Simulation summary

monoclinic SnGeSi4N8 (space group Pm, #6), -1.5% biaxial strain in the (001) plane
functional: GFN1-xTB (tight binding)
computed electronic band gap: 1.5 eV